First-principles data

The (111) surface of La2ScSi2 (P4/mbm) was studied in r2SCAN+rVV10, where its surface energy equals 1.40 J/m².
Mg2CdSe3 (#36) was studied in an optimally tuned hybrid (PBE-based, with a spin-orbit correction), where its calculated excess of the least direct gap over the band gap, by the optimally tuned hybrid equals 0.00 eV.
Within derived from HSE06, and from the study of doping limits (r2SCAN, against HSE06's band edges), CuGa3As2Te2 (#115) is found to have a span between the two doping limits of 0.98 eV.
Within hybrid DFT (HSE06), SmSb3Se6 (#11) (remark: 4f levels left out) is found to have a calculated band gap of 1.12 eV.
Within DFT (r2SCAN), the (102) surface plane of La2TlIn (#123) (remark: perhaps lowered by a distortion) is found to have a surface energy of 0.77 J/m².
Al8Sn (#139) was studied in DFT (r2SCAN), where its volume equals 17.1 Å³ per atom.
Within HSE06, as a correction to r2SCAN+rVV10, the (010) surface of BaGe7N10 (Pc) (atoms: as cut) is found to have an ionisation energy by HSE06 of 5.37 eV and an electron affinity by HSE06 of 1.50 eV.
Within DFT (r2SCAN), the (110) surface plane of La2Sn2O7 pyrochlore is found to have a surface energy of 1.86 J/m².